formula & case & theory & remark & energy to desorb the etch product [eV] \\
\hline
fluorinated (-111) surface of monoclinic HfO2 with 18.3 F atoms per nm² & reaction Hf(tfac)3* + F* → Hf vacancy + HfF(tfac)3(g) (tfac = trifluoroacetylacetonate) at a top Hf atom (originally bonded to 6 F; already out on the surface, 6.3 Å from its lattice site), reconstructed surface, 1.31 nm² cell & ωB97M-V//r²SCAN+rVV10 & not checked against measurements; a state may be metastable; crowded by its periodic images; the surface has many rebuilt forms, and lower ones may exist; the surface is metastable, as it has a lower form & 3.49 \\